- breakup of the free negative ion InCl2(AsH3)⁻ into InCl(AsH3)⁻ and Cl fragments: ωB97M-V//ωB97X-D3(BJ) (remark: not checked against measurements) dissociation energy at 0 K 4.79 eV
- the gas-phase dissociation GaCpMe2⁺ → GaMe2 + Cp⁺: ωB97M-V//ωB97X-D3(BJ) (remark: not checked against measurements) dissociation energy at 0 K 3.53 eV
- the gas-phase dissociation CH3F⁺ → CH2F⁺ + H: ωB97M-V//ωB97X-D3(BJ) (remark: not checked against measurements) dissociation energy at 0 K 0.94 eV
- gas-phase dissociation Ta(NEt2)3⁺ → Ta(NEt2)2 + NEt2⁺ (rearranged): ωB97M-V//ωB97X-D3(BJ) (remark: not checked against measurements) dissociation energy at 0 K 4.01 eV
- gas-phase dissociation HfMeCl3⁺ → HfCl3⁺ + CH3: ωB97M-V//ωB97X-D3(BJ) (remark: not checked against measurements) dissociation energy at 0 K 1.37 eV
- formation of the SiCl2⁻ product ion from gas-phase SiCl2(SH)⁻ by SH loss: ωB97M-V//ωB97X-D3(BJ) (remark: not checked against measurements) dissociation energy at 0 K 3.57 eV
- the gas-phase dissociation VH3⁺ (rearranged) → VH2⁺ (rearranged) + H: ωB97M-V//ωB97X-D3(BJ) (remark: not checked against measurements) dissociation energy at 0 K 2.15 eV
- gas-phase dissociation Ru(allyl)Br(CO)3⁻ (rearranged) → RuBr(CO)3 + allyl⁻: ωB97M-V//ωB97X-D3(BJ) (remark: not checked against measurements) dissociation energy at 0 K 3.12 eV
- breakup of the free negative ion NbI4⁻ into NbI3⁻ and I fragments: ωB97M-V//ωB97X-D3(BJ) (remark: not checked against measurements; unsure, as CCSD(T) disagrees) dissociation energy at 0 K 3.10 eV
- formation of the TiF(OH)2⁻ product ion from gas-phase TiF(OH)3⁻ by OH loss: ωB97M-V//ωB97X-D3(BJ) (remark: not checked against measurements) dissociation energy at 0 K 4.71 eV
- gas-phase dissociation MoCp(CO)⁻ → MoCp⁻ + CO: ωB97M-V//ωB97X-D3(BJ) (remark: not checked against measurements; a ground state's spin is unsure) dissociation energy at 0 K 1.86 eV
- breakup of the free negative ion CoI(CO)2⁻ into Co(CO)2⁻ and I fragments: ωB97M-V//ωB97X-D3(BJ) (remark: not checked against measurements; unsure, as CCSD(T) disagrees; spin-contaminated; a ground state's spin is unsure) dissociation energy at 0 K 3.69 eV